{"formula": "Al₄CaBaO₈", "sg": "#6", "case": "biaxially strained by -1.5% in the (100) plane", "xc": "hybrid DFT (HSE06)", "volume [Å³/atom]": 11.0}
{"formula": "Mo₂WO₈", "sg": "#164", "case": "biaxially strained by +1% in the (001) plane", "xc": "r²SCAN+rVV10", "density of states within about 0.4 eV of the Fermi energy [states/eV per atom]": 0.281, "E_strained − E_unstrained [meV/atom]": 1.409, "mean in-plane stress (negative in compression) [GPa]": 1.373}